DFT results

crystal, symmetry, method, remark, mean electron effective mass [electron masses]
Ga2Cu2SSe3, C2, HSE06, -, 0.14
ZnHgMgSSe2, Cc, HSE06, -, 0.16
AgMgLiTe2, I-4m2, TASK, -, 0.22
Sr2CaAs2, P-3m1, PBEsol, -, 0.40
ScFrO2, P6_3/mmc, r²SCAN+D3(BJ)-ATM, -, 0.40
NbPtGa, F-43m, r2SCAN, -, 0.15
GaAlSTe2, Cc, PBEsol, -, 0.33
Mg3ZnSe4, I-42m, HSE06, -, 0.19
AlCuBe2Te4, I-42m, HSE06, -, 0.39
TaSr3N3, Cmcm, SG4, -, 0.74
Al3P2As, I-4m2, PBEsol, doubtful, 0.32
HgAgNaSiTe4, I-4, LDA, -, 0.08
CdCuAgSiSe4, I-4, r2SCAN, -, 0.10
Cd2BN2Cl, C2/c, LDA, -, 0.42
Al4GaP4As, R3m, TASK, -, 0.33
In5P4Sb, Cm, HSEsol, -, 0.07